Calculated properties

We ran PBEsol on InAl₄As₄P (R3m) and found that its lowest optical phonon at the zone centre (negative if imaginary) is 39.48 cm⁻¹.

We ran PBEsol on Ga₃B₄P₇ (I-4m2) (pressurized to 3 GPa) and found that its lowest optical phonon at the zone centre (negative if imaginary) is 80.00 cm⁻¹.

We ran r2SCAN on wolframite-type ScNbO₄ (P2/c) (under uniaxial strain of +2% in the [001] direction, other dimensions fixed) and found that its lowest optical phonon at the zone centre (negative if imaginary) is 132.1 cm⁻¹, its mean electronic relative permittivity is 4.996 and its long-wavelength refractive index (mean over directions) is 2.235.

When Sc₂LaCu (P4mm) is calculated with PET-OMat-S (machine-learned potential), the lowest optical phonon at the zone centre (negative if imaginary) is 78.40 cm⁻¹.

When MgLaNO (Pmc2₁) is calculated with BEEF-vdW, the lowest optical phonon at the zone centre (negative if imaginary) is 77.85 cm⁻¹.

We ran r2SCAN+rVV10 on SnPtS2Se2 (P3m1) and found that its lowest optical phonon at the zone centre (negative if imaginary) is 16.91 cm⁻¹.

When CaMo₂O₄ (I4₁/amd) is calculated with r2SCAN, the lowest optical phonon at the zone centre (negative if imaginary) is -176.3 cm⁻¹.

When ZrPt₂S₃Se₃ (P3m1) is calculated with rVV10, the lowest optical phonon at the zone centre (negative if imaginary) is 27.24 cm⁻¹.

When V3B4 (Immm) is calculated with PET-OMAD-S (machine-learned potential), the lowest optical phonon at the zone centre (negative if imaginary) is 235.5 cm⁻¹.

When open-framework Si (Si24) (Cmcm) is calculated with BEEF-vdW, the lowest optical phonon at the zone centre (negative if imaginary) is 54.80 cm⁻¹.

We ran r2SCAN on Mg₂PbS₃ (P-3m1) ((0001) in-plane biaxial strain of +1%) and found that its lowest optical phonon at the zone centre (negative if imaginary) is 67.63 cm⁻¹, its mean lattice thermal conductivity at 300 K is 2.001 W/(m K), its lattice thermal conductivity across the c axis at 300 K is 2.080 W/(m K), its lattice thermal conductivity along the c axis at 300 K is 1.841 W/(m K) and its mean lattice thermal conductivity at 300 K with a single isotope of each element is 2.011 W/(m K).

We ran PET-OMAD-S (machine-learned potential) on ScAuZnIn (F-43m) and found that its lowest optical phonon at the zone centre (negative if imaginary) is 96.37 cm⁻¹.